Computed values

N1 V1 in P-6m2, hexagonal, hydrogen interstitial, energetically preferred site, H with 3 V and 6 N neighbors, referenced to H₂ gas by PBEsol on rescaled r²SCAN geometries (remark: not checked against measurements) -> solution energy without ZPE correction 0.81 eV, heat of solution with the ZPE correction calculated in r2SCAN 0.98 eV
gaseous HfMe(NMe2), name: (dimethylamido)(methyl)hafnium by ωB97M-V//ωB97X-D3(BJ) (remark: not checked against measurements; more diffuse functions might bind the anion more) -> anion vertical electron detachment energy (VEDE) 0.18 eV
Ga1 In1 O4 Zn1 in R3m, rhombohedral, indium-site potassium by r²SCAN with HSE06 band edges + a polaron self-interaction correction (remark: the host's gap may be too narrow) -> (−/2−) thermodynamic transition level above the valence band edge 1.20 eV, (−/2−) thermodynamic transition level below the conduction band edge 1.83 eV
F-terminated α-cristobalite SiO₂(101) (4.9 F nm⁻²), etch step (*O)3SiF + H(g) → (*O)2SiHF + *O• (H• breaking the Si-O back bond, from the Si side), computational cell spanning 1.63 nm² in the surface plane by r²SCAN+rVV10 (remark: the saddle may be that of another motion; so low a frequency is only rough) -> TS imag. freq. (lower limit) 67 1/cm